Simulation summary

According to DFT-r2SCAN, Ag4TeO5 in I4/m (remark: doubtful) has an E_form of -0.5 eV per atom.